Computed values

formula, space group, system, theory, remark, result
InSiTe3, "P-31m, no. 162", "Bi_Si, substituted fraction x = 1/6", HSE06+D3(BJ), doubtful: it includes the strain energy of another functional's geometry, substitution energy 1.47 eV
ordered HfSnS3.5Se0.5, "P3m1, no. 156", "Vac_Sn^{0} (next to 3 S and 3 Se), 36-atom supercell, elemental reference states", LDA, doubtful: it includes the strain energy of another functional's geometry, formation energy 2.95 eV
LiNbO3-type MgTiO3, R3c, "Ga substituting for Ti, 1 in 8", TASK, -, net spin moment of the cell 1 μB; largest spin moment on one atom 0.196 μB
HP3-silicon disulfide, -, "Pd_Si, substituted fraction x = 1/8", PBEsol+DMFT, -, largest lasting moment of a d shell in the paramagnet 0.206 μB; largest instantaneous moment of a d shell 0.918 μB
AgBSe2, -, "Ge_B in a sheet, substituted fraction x = 1/8", HISS, -, theoretical widest gap near the Fermi level 1.082 eV; theoretical gap between filled and empty levels 1.073 eV; net spin moment of the cell 1 μB; largest spin moment on one atom 0.156 μB
Rh-Pt-Sn compound RhPt2Sn4, "C2/m, no. 12", -, r²SCAN, -, theoretical band gap 0.00 eV
Cs2RbScAt6, Fm-3m, -, HSE06+SOC, -, theoretical widest gap near the Fermi level 2.692 eV; theoretical gap between filled and empty levels 2.692 eV
delafossite PdRhO2(10-10) surface, -, 4.4 Å thin film, HISS, -, work function 6.50 eV
Zr2PtGe, P21/m, "(010) surface, 3.9 Å film", LDA, -, work function 3.78 eV
rubidium niobium chloride (RbNbCl6), "R-3m, no. 166", "(11-20) slab, 19.2 Å thin film", HSE06, -, theoretical band gap 3.30 eV
NiO2 (nickel dioxide), -, "F_O in a sheet, substituted fraction x = 1/24", r²SCAN, doubtful, ionization potential 7.51 eV
Mg-Zr-Rh-In compound MgZrRhIn, "F-43m, no. 216", "(110) slab, 7.0 Å thin film", GGA-PBEsol, -, surface energy 1.50 J/m²
Sn2HfGeO8, "Immm, no. 71", -, HSE06, -, theoretical band gap 3.30 eV
Ca2SCl2, "R-3m, no. 166", "free-standing 2D crystal, 2-layer-thick film", HSE06+D3, -, mean distance to the nearest neighbour 2.759 Å; height between the outermost atoms 15.33 Å; mean spacing of the layers 9.221 Å
Ag-Cu-Al compound AgCuAl3, "P-3m1, no. 164", "(11-20) slab, 8.4 Å thin film", r²SCAN, -, surface energy 0.90 J/m²
tantalum tungsten silicide (Ta2W3Si10), "C2/m, no. 12", -, PET-OMat-S (machine-learned potential), -, lowest optical phonon at the zone centre (negative if imaginary) 112.6 cm⁻¹
Ti2NbTeSe5, "Cm, no. 8", -, HSE06, doubtful: it includes the strain energy of another functional's geometry, formation energy -1.07 eV per atom
potassium gold phosphide (K2AuP), "Cmcm, no. 63", "Pb_Au, substituted fraction x = 1/8", MS1, -, theoretical widest gap near the Fermi level 0.302 eV; theoretical gap between filled and empty levels 0.000 eV
Ti-Ir-Al compound Ti6Ir7Al16, "Fm-3m, no. 225", "O_i^{0}, 29 atoms per supercell", HISS+SOC, doubtful, density of states within about 0.4 eV of the Fermi level 0.313 states/eV per atom
hcp Ba, P63/mmc, "(0001) surface, 14.2 Å film", MACE-MPA-0 (machine-learned potential), -, surface energy 0.24 J/m²
cobalt zirconium silicide (Co2ZrSi2), "I4/mmm, no. 139", "Ge_Co, substituted fraction x = 1/10", HSE06, doubtful: it includes the strain energy of another functional's geometry, substitution energy 2.32 eV
strontium aluminum titanium oxide (SrAl2TiO6), "C2/c, no. 15", -, GGA-PBEsol, without LO-TO splitting, highest zone-center phonon frequency 849 cm⁻¹
Mg-Au-Zn compound Mg3Au2Zn2, "Cmmm, no. 65", "(100) slab, 10.1 Å thin film", r2SCAN+SOC, doubtful, density of states within about 0.2 eV of the Fermi level 0.320 states/eV per atom
cesium indium bromide (CsInBr3), "R-3, no. 148", "(10-10) slab, 7.0 Å thin film", GAM, doubtful: it includes the strain energy of another functional's geometry, surface energy 0.08 J/m²